Computed values

MgF2(110), reaction Mg* + 2 F* + 2 CH3SH(g) → Mg vacancy + Mg(SCH3)2(g) + 2 HF(g) at a top Mg atom (originally bonded to 5 F), 1.58 nm² cell by RPBE//r²SCAN+rVV10 (remark: r2SCAN+rVV10 missed its lab check on which materials etch) -> ΔE_rxn per atom removed (overall reaction) 5.73 eV
gas-phase formation of Sc(NH2)2Br and HBr from Sc(NH2)Br2 and NH3 by protonolysis by collision-limit rate theory on ωB97M-V//ωB97X-D3(BJ) (remark: this method missed its lab check on rates; no saddle was found, and the real rate may be far lower; the pair may be trapped as a complex) -> log₁₀ of the upper-bound fraction of reactive collisions at 100 °C (infinite-pressure limit) -14.9, log₁₀ of the upper-bound fraction of reactive collisions at 200 °C (infinite-pressure limit) -11.7, log₁₀ of the upper-bound fraction of reactive collisions at 300 °C (infinite-pressure limit) -9.6, log₁₀ of the upper-bound fraction of reactive collisions at 400 °C (infinite-pressure limit) -8.1
a-Ga2O3, O atom (bonded to 3 Ga; 2.83 Å from the defect) at an O vacancy holding one H (charge -1; as H on metal; the missing O was bonded to 3 Ga; nearest metals Ga at 1.4 Å, Ga at 1.7 Å, Ga at 2.1 Å, Ga at 3.1 Å and Ga at 3.5 Å) by DFT (r2SCAN) (remark: not checked against measurements; a learned potential made the glass; metals trap two of the electrons; without the cell's charged background, about 0.2 eV higher per unit of positive charge; with the core hole its sign may differ) -> initial-state O 1s core-level binding energy shift relative to the O average in the defect-free film -0.09 eV, initial-state oxygen 1s core-electron binding energy minus that of the same atom without the defect -0.47 eV
intermediate in the gas-phase ligand-exchange reaction Hf(CH3O)2(CH3)2 + Al(CH3)3 → Hf(CH3O)(CH3)3 + Al(CH3O)(CH3)2, singlet state, old and new bonds both present by ωB97X-D3(BJ) -> r(Hf–O) of the scissile bond 2.10 Å, MBO(Hf–O) for the bond broken during the reaction 0.58, r(Al–C) of the scissile bond 2.05 Å, MBO(Al–C) for the bond broken during the reaction 0.77, hafnium–carbon distance for the bond that the reaction forms 2.55 Å, Mayer bond order for the hafnium–carbon bond established in the course of the reaction 0.36